When AcRuO$_{4}$Cl [C2/m, #12] is calculated with r2SCAN, the hole mass (along b) is 4.1 m_e and the hole mass (along c) is 7.5 m_e.

We ran r²SCAN+U on NiCoPuO6 [P-31c] and found that its calculated band gap is 1.19 eV.

We ran r2SCAN on ScCuAuZn [F-43m, #216] and found that its reflectance (450 nm) is 34 %, its reflectance (550 nm) is 49 %, its reflectance (633 nm) is 73 % and its reflectance (650 nm) is 75 %.

When WPt$_{5}$ [P-62m, #189] is calculated with r2SCAN, the mean Bader basin volume (W) is 12.6 Å³ and the mean Bader basin volume (Pt) is 15.8 Å³.

When Ca$_{12}$Pd$_{6}$Bi [Im-3, #204] is calculated with r2SCAN, the quadrupole coupling size (Pd) is 99.6 MHz, the highest NQR line (Pd) is 29.0 MHz and the field gradient Vzz (Bi) is 0.00 ×10²¹ V/m².

When Li2ClF [P4/nmm] is calculated with r2SCAN, the electron mass (in the ab plane) is 0.59 m_e and the electron mass (along c) is 0.68 m_e.

When LaTi4(PO4)6 [P1] is calculated with r²SCAN+U, the field gradient Vzz (La) is -32.1 ×10²¹ V/m², the field gradient's asymmetry (La) is 0.06, the quadrupole coupling size (La) is 160 MHz and the highest NQR line (La) is 34.2 MHz.

When Zr$_{6}$TaIn$_{5}$ [Cmmm, #65] is calculated with r2SCAN, the electrons per atom (filled shells, Zr 4d) is 3.1, the band centre from the Fermi level (filled shells, Zr 4d) is -1.56 eV, the electrons per atom (filled shells, Ta 5d) is 4.0, the band centre from the Fermi level (filled shells, Ta 5d) is -1.31 eV, the electrons per atom (filled shells, In 5s) is 1.1 and the band centre from the Fermi level (filled shells, In 5s) is -6.13 eV.